First-principles data

| Crystal | Symmetry | System | Functional | Result |
|---|---|---|---|---|
| HfO6SiSn | P2 | ε_biax = +2% in the (001) plane | MACE-MPA-0 (machine-learned potential) | E_strained − E_unstrained 4.641 meV/atom; mean biaxial stress (tension positive) 1.865 GPa |
| OZn | F-43m | ε_[111] = +1.5%, uniaxial | RPBE | E_strained − E_unstrained 1.716 meV/atom; axial stress under uniaxial loading (tensile positive) 2.908 GPa |